Calculated properties

formula  system  method  remark  quadrupole coupling C_Q of ¹⁷O [MHz]
low-density non-crystalline InGaZnO4 (mass density 4.75 g/cm³)  O atom (bonded to 2 In and 2 Zn; 3.95 Å from the defect) at an O vacancy (charge 0; the missing O was bonded to 2 Ga and 1 Zn; nearest metals Ga at 2.1 Å, Ga at 2.4 Å, Zn at 2.6 Å, In at 3.6 Å and In at 3.6 Å)  LAK on r2SCAN geometries  such values missed their lab check; a learned potential made the glass  1.78